DFT results

## CH<sub>3</sub>C* → CH<sub>2</sub>C* + H* on the Si-terminated (10-11) surface of hexagonal MoSi<sub>2</sub>
harmonic transition-state theory on RPBE//rev-vdW-DF2 results
base-10 logarithm of the forward reaction rate constant in s⁻¹ at 200 °C: 8.1
base-10 logarithm of the forward reaction rate constant in s⁻¹ at 300 °C: 8.8
base-10 logarithm of the forward reaction rate constant in s⁻¹ at 400 °C: 9.4
log10 of the site-normalized backward rate constant in s⁻¹ at unit coverages, 300 °C: 8.2

## CuO(acac)(ads) → CuO(ads) + acac(ads) on Cu(111), acac: acetylacetonate
harmonic transition-state theory on RPBE//rev-vdW-DF2 results
remark: an earlier saddle may be higher
base-10 logarithm of the forward reaction rate constant in s⁻¹ at 200 °C: 4.0
base-10 logarithm of the forward reaction rate constant in s⁻¹ at 300 °C: 5.7
base-10 logarithm of the forward reaction rate constant in s⁻¹ at 400 °C: 6.9
log10 of the site-normalized backward rate constant in s⁻¹ at unit coverages, 300 °C: 11.9

## α-cristobalite SiO2(101) with 2.4 OSiMe3 and 2.4 OH per nm², surface Si atom (bonded to 4 O; 4.9 Å below the surface's top heavy atom; one of 4 alike)
PBEsol ΔSCF on r²SCAN+rVV10 geometries results
remark: its lab check passed, but had no case like this; one of several forms of this termination
Si 2p3/2 BE (vs. E<sub>vac</sub>, one-point calibration to experiment): 107.60 eV
Si 2p3/2 binding energy shift relative to the substrate peak: 0.02 eV

## monoclinic hafnium dioxide, Zr<sub>Hf</sub>–N<sub>i</sub> pair, charge +2, C1 symmetry, local vibrational mode: the highest of 2
DFT-r2SCAN results
remark: its lab check passed, but had no case like this
harmonic ¹⁴N → ¹⁵N isotope shift for the defect N atom: -23.1 cm⁻¹

## Si3N4 (P63/m), β-Si3N4-type structure, in compression along [2-1-10], other stresses relaxed
DFT-r2SCAN results
remark: the structure may change to another form before the highest stress
lowest phonon frequency at 24% compressive strain (small-supercell wavevectors, translational modes excluded, negative if imaginary): 3.69 THz

## aqueous-phase Ge-H cleavage reaction between HF and the Ge(SiH<sub>3</sub>)F<sub>2</sub>-H cluster representing SiGe, associative pathway, 3 additional explicit waters, etchant concentration 1 mol/L
DLPNO-CCSD(T)/CBS//B3LYP-D4 plus ωB97M-V/SMD solvation results
remark: this method missed its lab check; ωB97M-V's barriers for Ge and SiGe are far above those from measured etch rates
Gibbs free energy barrier at 25 °C (largest rise from the reactants or any preceding minimum): 134.5 kJ/mol
log10 of the per-bond transition state theory rate in s⁻¹ at 25 °C in 1 M etchant: -10.8

## CH<sub>3</sub>C* → CH<sub>3</sub>* + C* on Co/Si-terminated CoSi(100)
harmonic transition-state theory on RPBE//rev-vdW-DF2 results
base-10 logarithm of the forward reaction rate constant in s⁻¹ at 200 °C: -9.1
base-10 logarithm of the forward reaction rate constant in s⁻¹ at 300 °C: -5.1
base-10 logarithm of the forward reaction rate constant in s⁻¹ at 400 °C: -2.4

## single Na impurity in hydrogenated a-SiC with 42% H, q = +1 e, averaged over the simulation cells
PBEsol on r²SCAN geometries results
remark: not checked against measurements; the glass is a bond-switching model
barrier to diffuse 10 Å from its lowest-energy site: 0.70 eV

## amorphous Al<sub>2</sub>O<sub>3</sub> with 7.2 OH/nm², trimethylindium adsorbed, lateral cell area: 1.11 nm²
r²SCAN+rVV10 results
remark: includes a surface proton's move; one patch of a glass that a learned potential made; the slab has a lower form
shift in the slab cell's dipole moment caused by adsorption (positive end towards vacuum counted as positive): -0.25 e Å
zero-point energy correction to the adsorption energy: 0.08 eV
ΔS<sub>ads</sub> (harmonic, 250 °C, 1 bar): -191 J/(mol K)

## aqueous conversion of [Zr(HPO4)(OH)3(H2O)2]⁻ (distorted octahedral, singlet, ligand bound by 1 phosphoryl O, protonated at phosphoryl O) to [Zr(H2PO4)(OH)4(H2O)]⁻ (octahedral, singlet, ligand bound by 1 phosphoryl O, protonated at phosphoryl O ×2), balanced by liquid water; ligand, in any protonation state: phosphate
LC-ωPBE-D3(BJ)/SMD//B3LYP-D4 with no outer waters results
remark: not checked against measurements
standard-state Gibbs free energy change (25 °C): 9.6 kJ/mol

## lead zirconate titanate 50/50 (R3m), As<sub>Pb</sub>, 3a site, CN = 9 (O), d<sub>avg</sub> = 2.77 Å
DFT-HSE06 results
remark: this charge state isn't settled
nearest-neighbour As–O distance, charge state +3: 1.75 Å
arsenic displacement from the lattice site in the +3 charge state: 1.92 Å
nearest-neighbour As–O distance, charge state +1: 1.81 Å
arsenic displacement from the lattice site in the +1 charge state: 0.64 Å
nearest-neighbour As–O distance, charge state 0: 1.79 Å
arsenic displacement from the lattice site in the 0 charge state: 0.66 Å

## diamond cubic elemental silicon (Fd-3m), N<sub>i</sub>, charge 0, spin 1/2, about Cs symmetry, nucleus: Si with 1 N at 1.78 Å and 4 Si at 2.33 to 2.65 Å, 2.65 Å from the atom with the most spin
PBEsol on HSE06 geometries results
spin density integrated over the atom's Voronoi cell: 0.025 electrons

## *SiH<sub>3</sub>CH<sub>3</sub> → *SiH<sub>2</sub>CH<sub>3</sub> + *H on NiSi<sub>2</sub>(111) (Si-terminated)
harmonic transition-state theory on optB88-vdW//rev-vdW-DF2 results
remark: the same calculation in rev-vdW-DF2 missed its lab check on barriers
base-10 logarithm of the forward reaction rate constant in s⁻¹ at 200 °C: 3.9
base-10 logarithm of the forward reaction rate constant in s⁻¹ at 300 °C: 5.3
base-10 logarithm of the forward reaction rate constant in s⁻¹ at 400 °C: 6.3
log10 of the site-normalized backward rate constant in s⁻¹ at unit coverages, 300 °C: -0.1
log₁₀ of the surface reaction probability per collision from the gas phase at 300 °C: -6.7

## aqueous conversion of [NbO(C2H4NO2)(OH)3]⁻ (distorted octahedral, singlet, ligand bound by 1 amine N and 1 carboxyl O) to [NbO2(C2H4NO2)(OH)]⁻ (trigonal bipyramidal, singlet, ligand bound by 1 amine N and 1 carboxyl O), balanced by liquid water; ligand, in any protonation state: glycinate
PBE0-D3(BJ)/SMD//B3LYP-D4 with no outer waters results
remark: not checked against measurements
standard-state Gibbs free energy change (25 °C): 5.7 kJ/mol

## Cl at the coincidence interface of Ir(111) with Ti-terminated TiN(111), one solute atom per 1.02 nm², matched at 16:13 surface cells, rotated by 13.9°, TiN strained by 0.8% and 0.8%
DFT-PBEsol results
remark: the same calculation in r2SCAN missed its lab check; an idealized interface, with no sites tried inside the TiN; the conductor would break within itself first
Rice-Wang change in work of separation per solute atom, solute on the TiN fracture surface (negative if embrittling): -6.46 eV

## MgCp2 adsorbed on bare C54-TiSi2(001), coverage 0.64 per nm², intact
r²SCAN+rVV10 results
remark: partly dissociated, with a bond stretched by over 18%; the thin slab distorts; the surface is metastable, as it has a lower form
adsorbate net charge from Bader analysis: 0.03 e
ΔΦ<sub>ads</sub>: -0.15 eV